| Formula | Space group | Case | Theory | Remark | Result |
|---|---|---|---|---|---|
| Zn2Hg2S3Te | Pm, monoclinic | antimony on the sulfur site (site 3 of 6), 1 in every 12 substituted | r²SCAN | doubtful | substitution energy E_sub 1.47 eV |
| SnCo2Fe4Si | P-4m2, tetragonal | copper on the iron site (13-fold site), 1 in every 16 substituted | r²SCAN | - | lattice parameter along the a axis 4.055 Å; c lattice constant 5.904 Å; mean dopant-site bond length (CN = 13) 2.647 Å; relative variation of the volume per atom 0.369 % |
| AlInBSb3 | Imm2, orthorhombic | (010) facet, 6.2-Å-thick slab | r²SCAN+D3(BJ) | doubtful | vacuum work function 4.75 eV |
| Cu4Ni | - | slab model of the (110) surface, approx. thickness: 8 Å, orientation: {210} (parent cubic basis), substitution: Ir for outermost Cu | vdW-DF-cx | - | magnetic moment 0.22 μB/atom |
| Cu3Ni2Pt | Cm, monoclinic | (010) facet, 7.8-Å-thick slab | HSE03 | - | density of states within about 0.2 eV of the Fermi energy 0.259 states/eV per atom; spin polarisation in the vicinity of the Fermi level -1.69 %; largest atomic spin magnetic moment 0.995 Bohr magnetons |
| Sc2TeS | R3m, rhombohedral | - | PET-OMAD-S (machine-learned potential) | - | K0 84 GPa |
| Na2MnSnSe4 | I-4 | - | HSE | - | calculated width of the largest electronic gap close to EF 2.464 eV; calculated ε(lowest unoccupied) − ε(highest occupied) 2.464 eV; largest atomic spin magnetic moment 4.533 Bohr magnetons |
| thallous chloride | Fm-3m, cubic | (001) facet, 19.0-Å-thick slab | HSE | - | conduction band minimum below the vacuum level 2.33 eV |